DFT-HSE06 run on alpha-Al2O3, point defect Y_Al, total magnetization (μB): 1 for q = +1, 0 for q = 0 finished: charge-state transition level (1+/0) referenced to the VBM = 0.42 eV, charge-state transition level (1+/0) under the CBM = 7.69 eV
rev-vdW-DF2 run on c-CH2CH2CHCHCH on IrAl(110) with mixed Al/Ir termination finished: nearest surface Ir distance from adsorbate C = 2.19 Å, longest C-C bond length in the adsorbate = 1.55 Å
LDA on r2SCAN+rVV10 geometries run on a free-standing (-201) film of 6 cation layers cut from β (C2/m) Ga2O3, indexed on a 12.2 × 3.0 × 5.8 Å cell, 2×1 cell, with 4 H2O taken up on each face per 45 Å² cell (remark: the same calculation in r2SCAN+rVV10 missed its lab check) finished: specific surface energy (mean of both faces, relative to the crystal and free H2O at 0 K) = -1.05 J m⁻², E_ads per H2O on the clean slab (negative if exothermic) = -1.485 eV
r2SCAN+rVV10 run on Cd on Sn's site in free-standing monolayer 1T-SnSe2 finished: equilibrium charge state at midgap = 0.00 e
r2SCAN+rVV10 run on clean TiN(100), reaction [C4H9S]* + W(CO)6 → [C4H9S]W(CO)5* + CO at a full inhibitor layer of butanethiol (bound by BuSH → C4H9S* + ½ H2; 5.6 per nm²), less one molecule per cell,, surface cell area 1.78 nm² (remark: not checked against measurements; a higher saddle may lie on the way; a structure isn't fully relaxed; an unconfirmed saddle; the reference layer relaxed to a lower form) finished: transition-state energy relative to the adsorbed state = 3.00 eV
TASK on r2SCAN geometries run on hexagonal SiC (4H, P6₃mc) containing 7.6×10²⁰ Al atoms/cm³ in place of 1.56% of the Si atoms, ordered array of neutral impurities on hexagonal (h) sites, 4 nearest-neighbor C, pure host's r2SCAN lattice, local symmetry 3m, spin-orbit coupling neglected (remark: the same calculation in HSE06 missed its lab check; another form is close in energy, and other methods may prefer it) finished: c-axis optical effective mass of the pure host with the Fermi level rigidly shifted to give the same hole density = 0.990 m0, m_opt,⊥c of the pristine host under rigid-band hole doping to the same carrier concentration = 1.08 m0
DD-PBE0 on HSE06 geometries run on ZnO, point defect Sn_Zn, charge +1, spin 1/2, about C3v symmetry, nucleus: Zn with 4 O at 1.95 to 2.04 Å, 3.31 Å from the atom with the most spin, mean of 3 alike (remark: probably depends on the cell's size) finished: ⁶⁷Zn electric quadrupole coupling e²qQ/h = 14.7 MHz, integrated spin magnetization in the atom's Voronoi volume = 0.010 electrons
RPBE//rev-vdW-DF2 run on surface reaction NH3* + Cl* → NH2* + HCl* on the Al-terminated RuAl(100) surface (remark: a lower minimum lies just before the saddle) finished: transition-state energy relative to the separately adsorbed reactants = 1.69 eV